Computed values

monoclinic NbReGe4 (space group C2/m, no. 12) | MACE-MPA-0 (machine-learned potential) | min. optical phonon freq. at Γ (imag. as negative) 89.20 cm⁻¹
(11-20)-oriented rhombohedral RuMo surface (space group R-3m, no. 166), slab thickness = 8.3 Å | PBE | work function φ 4.20 eV